According to VASP (HSE06 single points, Freysoldt), three-coordinated vacancy adjacent to two Sn dopants in the polar phase of HfO$_2$ (Δμ(O) = −4.5 eV) has a thermal trap depth (1st electron) of 3.22 eV, an optical depth of the first trapped electron of 4.85 eV and an E$_{bind}$ of 0.464 eV.